Relaxed structures from a DFT study of In on Ga's site at the P core of the 90° Shockley partial in GaP (F-43m)

They can include metastable forms and reference structures, such as a clean host or a free molecule. Learned potentials proposed many of the starting structures, and made any amorphous part.

The defect in the dipole's cell (Ga287InP288, charge -2), relaxed in r2SCAN:
576
Lattice="18.8726 -18.9398 0.0166 21.1277 18.9398 -0.0294 0 0 15.4207" pbc="T T T"
Ga 21.837 -15.376 0.01
P 21.745 -13.012 0.009
Ga 17.29 -12.23 0.008
P 10.552 -9.862 0.015
P 17.271 -9.861 0.009
P 23.921 -9.835 0.007
Ga 19.503 -9.073 0.01
P 19.545 -6.71 0.013
P 26.165 -6.712 0.015
Ga 28.385 -5.958 0.03
Ga 8.265 -5.872 0.013
Ga 15.1 -5.904 0.003
Ga 21.774 -5.913 0.012
P 21.894 -3.552 0.017
P 28.455 -3.604 0.05
P 8.177 -3.511 0.011
P 15.228 -3.543 0.002
Ga 17.499 -2.761 0.009
Ga 3.658 -2.749 0.008
Ga 24.123 -2.748 0.011
P 17.83 -0.412 0.01
P 24.411 -0.393 0.015
Ga 1.06 0.399 0.009
Ga 7.592 0.396 0.048
Ga 20.062 0.4 -0.001
P 27.04 2.744 0.017
P 20.331 2.757 0.008
P 13.81 2.884 -0.002
Ga 16.004 3.601 0.006
Ga 22.573 3.56 0.01
P 16.075 5.942 0.008
P 22.681 5.923 0.005
P 29.4 5.893 0.039
Ga 18.279 6.717 0.002
Ga 24.92 6.712 0.01
Ga 31.66 6.677 -0.012
P 11.668 9.054 -0.01
P 18.299 9.068 -0.001
P 24.953 9.079 -0.001
Ga 13.88 9.811 0.019
Ga 20.506 9.867 -0.007
Ga 27.189 9.874 0.005
P 13.859 12.151 0.048
P 20.468 12.226 -0.018
P 27.164 12.243 -0.011
Ga 16.057 12.937 -0.012
Ga 22.68 13.023 -0.018
Ga 18.131 16.148 -0.026
P 3.307 -0.395 0.065
Ga 29.342 3.504 0.08
Ga 30.684 -2.932 0.203
Ga 13.386 0.586 0.239
P 31.211 -0.65 0.781
Ga 11.162 0.586 1.298
P 33.315 -0.608 1.606
P 11.773 -3.427 1.791
P 10.549 2.831 1.829
P 16.315 -16.174 1.92
Ga 18.529 -15.373 1.932
P 18.421 -13.013 1.933
P 25.038 -12.978 1.917
Ga 13.899 -12.264 1.932
Ga 20.639 -12.224 1.935
P 13.903 -9.872 1.93
P 20.611 -9.863 1.935
P 27.218 -9.859 1.922
Ga 16.148 -9.075 1.938
Ga 22.826 -9.065 1.937
Ga 29.441 -9.14 1.934
Ga 9.437 -9.025 1.947
P 29.439 -6.811 1.943
P 16.194 -6.701 1.945
P 22.859 -6.709 1.94
P 9.451 -6.627 1.936
Ga 18.442 -5.918 1.943
Ga 25.078 -5.929 1.938
Ga 11.711 -5.814 1.874
P 25.166 -3.571 1.939
P 4.828 -3.522 1.944
Ga 33.759 -2.924 1.906
Ga 20.815 -2.752 1.944
Ga 14.125 -2.7 1.91
P 27.637 -0.445 1.908
Ga 23.334 0.416 1.93
Ga 37.785 0.407 1.884
P 4.067 2.767 1.92
P 17.04 2.751 1.934
P 23.669 2.768 1.944
Ga 32.814 3.414 1.904
Ga 6.236 3.614 1.891
Ga 19.253 3.551 1.939
Ga 12.713 3.669 1.903
P 32.778 5.829 1.908
P 19.36 5.912 1.931
P 26.037 5.919 1.944
P 12.761 5.996 1.928
Ga 8.365 6.745 1.878
Ga 14.98 6.709 1.934
Ga 21.579 6.716 1.932
P 14.989 9.048 1.941
P 21.614 9.08 1.924
P 28.327 9.086 1.938
Ga 17.193 9.835 1.93
Ga 23.838 9.88 1.925
P 17.16 12.183 1.922
P 23.813 12.245 1.914
Ga 19.352 12.999 1.913
Ga 26.041 13.054 1.919
P 19.25 15.355 1.896
Ga 21.436 16.169 1.898
P 21.133 18.53 1.905
Ga 31.645 -6.08 2.028
P 18.567 -3.554 1.951
Ga 27.381 -2.807 1.952
Ga 7.06 -2.679 1.978
P 14.634 -0.385 1.984
P 21.092 -0.395 1.951
Ga 4.452 0.411 1.978
Ga 16.832 0.389 1.962
P 30.457 2.643 2.03
Ga 25.949 3.545 1.952
Ga 28.294 6.698 1.967
P 6.738 -0.323 2.1
P 31.61 -3.755 2.15
Ga 29.816 0.336 2.365
P 11.316 -0.348 3.526
Ga 34.319 0.372 3.644
P 36.622 -0.416 3.738
P 12.813 -6.634 3.835
P 34.855 -3.63 3.85
Ga 10.758 -2.641 3.771
Ga 1.083 0.406 3.84
Ga 26.592 0.379 3.808
P 34.043 2.726 3.807
P 13.739 2.762 3.821
P 7.277 2.891 3.841
Ga 36.288 3.543 3.81
Ga 9.474 3.66 3.774
P 9.464 5.998 3.8
Ga 31.671 6.672 3.845
P 20.464 12.213 3.84
P 27.218 12.305 3.844
Ga 22.673 13.014 3.84
P 22.562 15.373 3.828
Ga 18.134 16.167 3.808
P 19.643 -16.173 3.86
Ga 21.848 -15.376 3.867
P 15.06 -13.028 3.855
P 21.741 -13.018 3.863
Ga 17.293 -12.233 3.859
Ga 23.945 -12.226 3.859
P 10.555 -9.866 3.868
P 17.275 -9.867 3.861
P 23.907 -9.874 3.862
Ga 19.505 -9.078 3.863
Ga 26.117 -9.108 3.855
Ga 12.79 -9.029 3.852
P 26.119 -6.77 3.865
P 19.548 -6.715 3.866
Ga 28.342 -6.086 3.867
Ga 15.08 -5.877 3.871
Ga 21.775 -5.916 3.866
Ga 8.339 -5.766 3.87
P 28.324 -3.767 3.863
P 21.893 -3.556 3.868
P 15.178 -3.506 3.882
P 8.361 -3.353 3.874
Ga 3.639 -2.758 3.861
Ga 24.12 -2.762 3.865
Ga 17.47 -2.745 3.879
P 3.31 -0.4 3.863
P 17.806 -0.396 3.936
P 24.374 -0.403 3.863
Ga 13.527 0.384 3.895
Ga 20.05 0.403 3.902
P 27.06 2.72 3.89
P 20.334 2.76 3.87
Ga 15.95 3.533 3.856
Ga 22.574 3.566 3.868
P 16.047 5.891 3.858
P 22.686 5.933 3.862
P 29.416 5.862 3.905
Ga 11.671 6.743 3.855
Ga 18.258 6.686 3.859
Ga 24.926 6.729 3.863
P 18.29 9.042 3.853
P 11.667 9.075 3.862
P 24.972 9.104 3.853
Ga 13.894 9.785 3.88
Ga 20.497 9.853 3.851
Ga 27.212 9.918 3.856
P 13.885 12.113 3.91
Ga 16.059 12.955 3.85
Ga 29.397 3.464 3.96
Ga 30.452 -2.935 4.06
Ga 7.73 0.586 4.1
P 29.862 -0.627 4.615
Ga 9.947 0.58 5.167
P 27.814 -0.599 5.567
P 33.467 -0.468 5.611
Ga 37.729 0.395 5.689
P 10.517 2.826 5.685
Ga 8.369 6.737 5.744
P 19.245 15.368 5.742
P 21.125 18.542 5.727
P 16.293 -16.181 5.774
Ga 18.516 -15.384 5.786
P 18.413 -13.02 5.79
P 25.036 -12.977 5.8
Ga 13.94 -12.221 5.785
Ga 20.633 -12.232 5.792
P 20.604 -9.869 5.793
P 27.221 -9.859 5.783
P 13.924 -9.844 5.777
Ga 16.165 -9.063 5.788
Ga 22.819 -9.074 5.789
Ga 29.438 -9.116 5.807
Ga 9.438 -9.029 5.796
P 29.434 -6.782 5.815
P 16.209 -6.697 5.786
P 22.849 -6.719 5.795
P 9.45 -6.631 5.796
Ga 31.648 -6.06 5.839
Ga 25.068 -5.955 5.796
Ga 18.454 -5.916 5.794
Ga 11.708 -5.818 5.782
P 18.584 -3.556 5.794
P 25.139 -3.603 5.8
P 4.805 -3.546 5.782
P 11.761 -3.426 5.782
Ga 27.354 -2.91 5.783
Ga 20.832 -2.754 5.8
Ga 33.742 -2.834 5.754
Ga 7.022 -2.693 5.783
Ga 14.084 -2.679 5.833
P 21.144 -0.401 5.81
Ga 4.297 0.403 5.822
Ga 23.374 0.418 5.805
P 4.06 2.771 5.784
P 17.017 2.751 5.795
P 23.672 2.772 5.797
Ga 19.243 3.542 5.793
Ga 32.918 3.53 5.781
Ga 6.239 3.616 5.79
Ga 12.72 3.576 5.756
Ga 25.941 3.554 5.791
P 12.749 5.93 5.771
P 19.353 5.906 5.789
P 26.037 5.925 5.79
P 32.837 5.905 5.769
Ga 14.967 6.674 5.788
Ga 21.574 6.709 5.788
Ga 28.292 6.709 5.806
P 14.991 9.014 5.796
P 21.61 9.072 5.78
P 28.325 9.093 5.784
Ga 17.19 9.822 5.778
Ga 23.834 9.869 5.779
P 17.165 12.173 5.767
P 23.805 12.232 5.768
Ga 19.352 13.006 5.763
Ga 26.029 13.038 5.765
Ga 21.435 16.179 5.751
P 31.62 -3.725 5.894
P 6.484 -0.378 5.858
Ga 16.675 0.399 5.857
P 30.682 2.698 5.885
P 14.38 -0.327 5.955
Ga 31.327 0.393 6.116
P 9.795 -0.37 7.375
Ga 34.526 0.34 7.544
Ga 10.403 -2.664 7.619
P 36.748 -0.425 7.646
Ga 9.489 3.631 7.63
P 19.631 -16.175 7.719
Ga 21.836 -15.376 7.723
P 15.064 -13.021 7.717
P 21.743 -13.012 7.721
Ga 17.295 -12.227 7.721
Ga 23.94 -12.185 7.716
P 10.558 -9.857 7.725
P 17.275 -9.858 7.721
P 23.921 -9.835 7.718
Ga 12.801 -9.052 7.71
Ga 19.506 -9.071 7.723
Ga 26.138 -9.063 7.711
P 12.843 -6.672 7.69
P 19.55 -6.706 7.726
P 26.165 -6.711 7.724
Ga 28.385 -5.955 7.742
Ga 8.266 -5.872 7.724
Ga 15.104 -5.901 7.717
Ga 21.781 -5.911 7.727
P 34.848 -3.65 7.669
P 28.448 -3.594 7.74
P 8.178 -3.511 7.723
P 15.233 -3.541 7.716
P 21.908 -3.547 7.73
Ga 17.505 -2.758 7.727
Ga 24.144 -2.751 7.732
Ga 3.657 -2.747 7.72
P 17.841 -0.409 7.731
P 24.538 -0.402 7.665
Ga 1.051 0.4 7.721
Ga 20.078 0.399 7.73
Ga 26.844 0.391 7.656
P 27.106 2.743 7.687
P 34.067 2.696 7.693
P 7.329 2.78 7.697
P 20.334 2.757 7.723
P 13.808 2.885 7.711
Ga 36.287 3.549 7.691
Ga 16.001 3.602 7.722
Ga 22.575 3.559 7.724
P 16.073 5.942 7.723
P 22.681 5.923 7.717
P 29.423 5.88 7.72
P 9.458 5.972 7.667
Ga 11.669 6.717 7.696
Ga 18.277 6.718 7.715
Ga 24.921 6.709 7.719
Ga 31.675 6.684 7.703
P 11.666 9.054 7.71
P 18.299 9.069 7.711
P 24.954 9.077 7.709
Ga 13.889 9.782 7.718
Ga 20.505 9.87 7.706
Ga 27.188 9.878 7.711
P 13.876 12.112 7.733
P 20.468 12.229 7.695
P 27.164 12.246 7.698
Ga 16.057 12.943 7.686
Ga 22.679 13.026 7.695
P 22.572 15.385 7.682
Ga 18.132 16.149 7.671
P 3.301 -0.394 7.776
Ga 7.592 0.396 7.761
Ga 29.418 3.487 7.765
Ga 30.682 -2.912 7.873
Ga 13.383 0.587 7.954
P 31.284 -0.615 8.257
Ga 11.16 0.586 9.01
P 33.321 -0.603 9.316
P 11.774 -3.426 9.502
P 10.548 2.832 9.541
P 16.305 -16.179 9.642
Ga 18.52 -15.376 9.649
P 18.42 -13.014 9.647
P 25.037 -12.976 9.629
Ga 13.901 -12.264 9.647
Ga 20.638 -12.223 9.648
P 13.907 -9.871 9.643
P 20.615 -9.861 9.648
P 27.215 -9.853 9.635
P 9.452 -6.627 9.646
Ga 11.712 -5.813 9.585
Ga 33.755 -2.922 9.605
Ga 14.126 -2.698 9.621
P 27.724 -0.435 9.641
Ga 23.458 0.4 9.633
Ga 37.751 0.398 9.603
P 4.066 2.768 9.632
P 17.04 2.755 9.647
P 23.697 2.761 9.639
Ga 32.809 3.404 9.626
Ga 25.977 3.522 9.645
Ga 6.235 3.616 9.603
Ga 12.711 3.671 9.616
P 32.787 5.825 9.62
P 19.36 5.915 9.643
P 26.051 5.903 9.637
P 12.761 5.997 9.641
Ga 8.364 6.749 9.591
Ga 14.979 6.712 9.649
Ga 21.579 6.717 9.643
P 21.614 9.081 9.635
P 28.329 9.086 9.635
Ga 17.188 9.842 9.637
Ga 23.839 9.879 9.635
P 17.153 12.19 9.627
P 23.812 12.245 9.626
Ga 19.345 13.004 9.622
Ga 26.039 13.053 9.63
P 19.239 15.359 9.604
Ga 21.425 16.171 9.606
P 21.111 18.531 9.607
Ga 16.152 -9.072 9.651
Ga 22.831 -9.059 9.65
Ga 29.432 -9.121 9.652
Ga 9.44 -9.025 9.657
P 29.429 -6.789 9.666
P 16.2 -6.698 9.657
P 22.87 -6.702 9.652
Ga 31.655 -6.117 9.692
Ga 18.45 -5.914 9.656
Ga 25.09 -5.915 9.653
P 25.199 -3.556 9.657
P 4.826 -3.522 9.655
P 18.585 -3.549 9.664
Ga 27.426 -2.789 9.678
Ga 7.058 -2.678 9.689
Ga 20.84 -2.747 9.661
P 14.635 -0.384 9.695
P 21.173 -0.394 9.651
Ga 4.446 0.412 9.689
Ga 16.832 0.392 9.675
P 30.463 2.667 9.719
Ga 19.254 3.554 9.65
Ga 28.303 6.698 9.652
P 14.986 9.051 9.658
P 31.635 -3.82 9.766
P 6.734 -0.323 9.811
Ga 29.923 0.331 9.887
P 11.314 -0.348 11.237
P 12.815 -6.633 11.545
Ga 10.756 -2.641 11.481
P 36.61 -0.42 11.467
Ga 34.257 0.301 11.459
Ga 1.067 0.403 11.548
P 34.008 2.682 11.536
P 13.74 2.763 11.53
Ga 36.249 3.518 11.533
Ga 9.474 3.662 11.485
P 9.464 6.001 11.511
Ga 22.668 13.015 11.549
P 22.554 15.374 11.537
Ga 18.121 16.173 11.522
P 19.641 -16.174 11.572
Ga 21.846 -15.373 11.579
P 15.05 -13.045 11.57
P 21.745 -13.013 11.575
Ga 17.283 -12.241 11.573
Ga 23.949 -12.213 11.571
P 10.558 -9.866 11.578
P 17.274 -9.871 11.573
P 23.92 -9.858 11.575
Ga 19.506 -9.076 11.575
Ga 26.129 -9.075 11.568
Ga 12.79 -9.029 11.562
P 19.558 -6.712 11.577
P 26.148 -6.73 11.581
Ga 28.362 -5.98 11.593
Ga 15.082 -5.876 11.58
Ga 21.787 -5.907 11.58
Ga 8.338 -5.767 11.58
P 28.407 -3.645 11.609
P 34.845 -3.632 11.557
P 15.182 -3.505 11.591
P 21.925 -3.547 11.583
P 8.359 -3.354 11.584
Ga 3.632 -2.759 11.571
Ga 17.476 -2.743 11.585
Ga 24.164 -2.745 11.595
P 31.078 -0.647 11.576
P 3.298 -0.4 11.571
P 17.826 -0.395 11.634
P 24.488 -0.394 11.591
Ga 13.525 0.385 11.604
Ga 20.081 0.399 11.59
Ga 26.765 0.379 11.641
P 27.067 2.743 11.599
P 20.346 2.758 11.572
P 7.278 2.893 11.551
Ga 15.949 3.54 11.567
Ga 29.365 3.514 11.639
Ga 22.59 3.557 11.569
P 16.045 5.899 11.573
P 22.694 5.926 11.565
P 29.41 5.897 11.594
Ga 18.257 6.692 11.569
Ga 24.936 6.719 11.563
Ga 31.673 6.671 11.556
Ga 11.669 6.751 11.565
P 18.286 9.048 11.562
P 11.665 9.083 11.571
P 24.975 9.096 11.557
Ga 13.888 9.806 11.594
Ga 20.494 9.856 11.561
Ga 27.215 9.91 11.561
P 13.87 12.134 11.62
P 20.457 12.216 11.551
P 27.219 12.299 11.552
Ga 16.048 12.964 11.555
Ga 30.596 -2.879 11.659
Ga 7.729 0.586 11.809
Ga 9.946 0.581 12.876
P 33.41 -0.51 13.444
Ga 37.723 0.38 13.409
P 10.518 2.827 13.394
P 21.125 18.541 13.446
P 16.284 -16.191 13.488
Ga 18.506 -15.388 13.496
P 18.412 -13.022 13.501
P 25.038 -12.973 13.51
Ga 13.916 -12.24 13.494
Ga 20.633 -12.228 13.502
P 13.915 -9.857 13.487
P 20.611 -9.864 13.504
P 27.224 -9.851 13.493
Ga 16.158 -9.071 13.497
Ga 22.827 -9.06 13.5
Ga 29.437 -9.097 13.513
Ga 9.438 -9.03 13.505
P 29.438 -6.763 13.523
P 16.206 -6.702 13.495
P 22.868 -6.702 13.508
P 9.45 -6.632 13.505
Ga 18.452 -5.919 13.501
Ga 25.089 -5.914 13.51
Ga 11.707 -5.818 13.491
P 18.585 -3.558 13.5
P 25.206 -3.56 13.526
P 4.803 -3.549 13.49
P 11.761 -3.426 13.491
Ga 20.834 -2.755 13.502
Ga 27.426 -2.757 13.538
Ga 33.782 -2.803 13.487
Ga 7.02 -2.693 13.492
Ga 14.084 -2.679 13.539
P 21.148 -0.402 13.508
Ga 4.294 0.403 13.528
Ga 23.383 0.412 13.496
P 4.061 2.772 13.493
P 17.021 2.751 13.5
P 23.673 2.769 13.504
Ga 19.249 3.542 13.495
Ga 32.857 3.467 13.495
Ga 6.239 3.618 13.499
Ga 12.721 3.577 13.464
Ga 25.94 3.56 13.51
P 12.75 5.932 13.478
P 19.357 5.907 13.495
P 26.036 5.929 13.501
P 32.813 5.868 13.483
Ga 8.37 6.744 13.453
Ga 14.963 6.689 13.501
Ga 21.579 6.706 13.492
Ga 28.29 6.708 13.517
P 14.982 9.034 13.515
P 21.611 9.07 13.486
P 28.325 9.093 13.496
Ga 17.187 9.829 13.489
Ga 23.837 9.865 13.485
P 17.155 12.177 13.478
P 23.804 12.229 13.475
Ga 19.343 13.008 13.475
Ga 26.029 13.033 13.474
P 19.235 15.367 13.456
Ga 21.425 16.178 13.463
Ga 31.644 -6.011 13.56
P 31.633 -3.686 13.608
P 6.482 -0.379 13.566
P 27.849 -0.448 13.569
Ga 16.68 0.398 13.553
P 30.547 2.797 13.59
P 14.383 -0.327 13.66
In 30.517 0.258 13.798
P 9.795 -0.37 15.084
Ga 34.542 0.335 15.238
Ga 10.403 -2.664 15.328
Ga 9.491 3.632 15.338
P 19.634 -16.176 15.425
P 15.058 -13.024 15.424
Ga 23.941 -12.184 15.425
Ga 12.795 -9.056 15.417
Ga 26.138 -9.063 15.42
P 12.84 -6.676 15.399
P 34.852 -3.668 15.401
P 36.762 -0.428 15.387
Ga 26.663 0.388 15.374
P 34.053 2.683 15.405
P 7.33 2.78 15.405
Ga 36.271 3.546 15.394
P 9.46 5.973 15.374
Ga 11.672 6.717 15.402
P 22.573 15.382 15.39
